At the rev-vdW-DF2 level, CH3CH2OH(ads) → CH3CH2O(ads) + H(ads) on Mo(110) at a PF3 precoverage of 3.6 nm⁻² (A = 1.12 nm²) shows a stretched O-H bond length in the TS geometry (bond breaking) of 1.18 Å, a magnitude of the TS imaginary frequency with the slab atoms held fixed of 988 cm-1, a q_ads(TS), net Bader charge of -0.26 e and a ZPE correction to Ea,fwd of -0.19 eV.